First-principles data

CsCl-type AgGd | r2SCAN+rVV10 | density of states within about 0.2 eV of the Fermi level: 1.029 states/eV per atom | mean Fermi velocity: 4.363 10⁵ m/s | spin polarisation near the Fermi level: 26.33 % | largest spin moment on one atom: 7.258 μB
rhombohedral SnPb (R-3m) | DFT-PBE | density of states within about 0.2 eV of the Fermi level: 0.538 states/eV per atom | mean Fermi velocity: 12.73 10⁵ m/s | energy relative to the P2/c structure: -48.73 meV/atom
bcc columbium | rSCAN | density of states within about 0.2 eV of the Fermi level: 1.452 states/eV per atom | mean Fermi velocity: 5.801 10⁵ m/s
rhombohedral CeSrH6 (R-3m), [0001]–[1-100] shear strain: +2.25% | DFT-PBEsol (remark: doubtful) | density of states within about 0.2 eV of the Fermi level: 0.339 states/eV per atom | spin polarisation near the Fermi level: 58.02 %
cubic metallic silver (Ag) (Fm-3m) | DFT-r2SCAN | density of states within about 0.2 eV of the Fermi level: 0.258 states/eV per atom | mean Fermi velocity: 14.69 10⁵ m/s | shear modulus (Hill average): 29.75 GPa | Young's modulus (Hill average): 81.49 GPa | elastic constant C11: 125.2 GPa | elastic constant C12: 93.69 GPa; vs experiment: shear modulus = 30.3 GPa (293 K, isotropic aggregate), Young's modulus = 83 GPa (polycrystal, annealed, commercial purity), C11 = 124 GPa (fcc, 298 K), C12 = 93.7 GPa (single crystal, 298 K)
tetragonal CdPb2SeTe2 (I4mm) | DFT (LDA) (remark: doubtful) | density of states within about 0.2 eV of the Fermi level: 0.089 states/eV per atom
monoclinic Sn4AgAu2Co (P2/m), ε = +1% along [010], all other strain components zero | DFT-PBEsol | density of states within about 0.2 eV of the Fermi level: 0.546 states/eV per atom | spin polarisation near the Fermi level: -5.15 % | largest spin moment on one atom: 0.331 μB | energy relative to the unstrained cell: 0.825 meV/atom | uniaxial stress, positive in tension: 1.314 GPa
tetragonal Al3CuCo (I4mm), biaxially strained by +2% in the (001) plane | revPBE | density of states within about 0.2 eV of the Fermi level: 0.395 states/eV per atom
WMoCo6 (P-6m2), at 5 GPa | DFT-PBEsol | density of states within about 0.2 eV of the Fermi level: 0.807 states/eV per atom | spin polarisation near the Fermi level: -3.19 % | largest spin moment on one atom: 0.275 μB
hexagonal CuCo (P63/mmc) | DFT-PBEsol | density of states within about 0.2 eV of the Fermi level: 1.032 states/eV per atom | mean Fermi velocity: 3.167 10⁵ m/s | spin polarisation near the Fermi level: -66.42 % | largest spin moment on one atom: 1.608 μB
orthorhombic HfTaCN (Pmm2) | rVV10 | density of states within about 0.2 eV of the Fermi level: 0.643 states/eV per atom
monoclinic Ru5W2Ta3 (P2/m) | DFT-r2SCAN | density of states within about 0.2 eV of the Fermi level: 0.577 states/eV per atom
orthorhombic BAlNSb (Pmm2) | DFT-PBE | density of states within about 0.2 eV of the Fermi level: 0.271 states/eV per atom | mean Fermi velocity: 6.717 10⁵ m/s
Hf2VN3 (I4/mmm) | DFT-r2SCAN (remark: doubtful) | density of states within about 0.2 eV of the Fermi level: 0.313 states/eV per atom
monoclinic PdPt3GeSi3 (Pm), biaxially strained by +1.6% in the (001) plane | DFT-r2SCAN | density of states within about 0.2 eV of the Fermi level: 0.229 states/eV per atom | energy relative to the unstrained cell: 5.907 meV/atom | mean in-plane stress, positive in tension: 3.860 GPa
trigonal Nb2CN (P3m1), +3.6% axial strain in the [1-100] direction | DFT-r2SCAN | density of states within about 0.2 eV of the Fermi level: 0.581 states/eV per atom | mean Fermi velocity: 4.156 10⁵ m/s
tetragonal InSbTe2 (I4/mcm) | DFT-PBE (remark: doubtful) | density of states within about 0.2 eV of the Fermi level: 0.359 states/eV per atom
tetragonal AlRuLa2O6 (P4/mmm), pressure: 3 GPa | r2SCAN+rVV10 | density of states within about 0.2 eV of the Fermi level: 0.164 states/eV per atom | spin polarisation near the Fermi level: -84.39 %
B2 RhTi (Pm-3m) | SCAN | density of states within about 0.2 eV of the Fermi level: 1.375 states/eV per atom | mean Fermi velocity: 3.577 10⁵ m/s
rhombohedral Sn3Si5 (R3m), biaxially strained by +2% in the (0001) plane | DFT-r2SCAN (remark: doubtful) | density of states within about 0.2 eV of the Fermi level: 0.021 states/eV per atom
tetragonal NiPt2Fe2 (I4mm) | vdW-DF-cx | density of states within about 0.2 eV of the Fermi level: 0.922 states/eV per atom | spin polarisation near the Fermi level: -33.76 % | largest spin moment on one atom: 2.808 μB
tetragonal AlNi2Sb (P4mm), biaxially strained by -1.5% in the (100) plane | DFT-PBE | density of states within about 0.2 eV of the Fermi level: 0.414 states/eV per atom | mean Fermi velocity: 4.870 10⁵ m/s | mean in-plane stress, positive in tension: -1.693 GPa
monoclinic Al4LuSrGe4 (P2/m), +2.4% (001) biaxial strain, out-of-plane dimension fixed | WC | density of states within about 0.2 eV of the Fermi level: 0.236 states/eV per atom
tetragonal CoTaZrSi2 (I-4m2) | WC | density of states within about 0.2 eV of the Fermi level: 0.696 states/eV per atom | spin polarisation near the Fermi level: -1.89 % | largest spin moment on one atom: 1.121 μB
rhombohedral CdIr4 (R-3m), biaxially strained by -1.5% in the (0001) plane | DFT-PBEsol | density of states within about 0.2 eV of the Fermi level: 0.889 states/eV per atom | energy relative to the unstrained cell: 14.43 meV/atom | mean in-plane stress, positive in tension: -10.63 GPa
tetragonal Al2PtTa (I4/mmm) | DFT-PBEsol | density of states within about 0.2 eV of the Fermi level: 0.575 states/eV per atom | mean Fermi velocity: 3.598 10⁵ m/s
cubic Mo2SrBaO6 (Fm-3m) | DFT-PBE | density of states within about 0.2 eV of the Fermi level: 0.350 states/eV per atom
trigonal niobium hemicarbide (Nb2C) (P-3m1) | DFT-PBE | density of states within about 0.2 eV of the Fermi level: 0.456 states/eV per atom | mean Fermi velocity: 2.977 10⁵ m/s
monoclinic Hf2RuKO6 (C2/m) | DFT-PBE | density of states within about 0.2 eV of the Fermi level: 0.398 states/eV per atom | spin polarisation near the Fermi level: -99.42 % | largest spin moment on one atom: 0.592 μB
orthorhombic Ag3Au (Cmmm) | WC | density of states within about 0.2 eV of the Fermi level: 0.270 states/eV per atom
hcp osmium, +2.25% (0001) biaxial strain, out-of-plane dimension fixed | DFT-r2SCAN | density of states within about 0.2 eV of the Fermi level: 0.583 states/eV per atom | mean Fermi velocity: 7.817 10⁵ m/s | energy relative to the unstrained cell: 41.91 meV/atom | mean in-plane stress, positive in tension: 19.96 GPa
trigonal Sn4C3Ge (P3m1), pressure: 8 GPa | SCAN | density of states within about 0.2 eV of the Fermi level: 0.223 states/eV per atom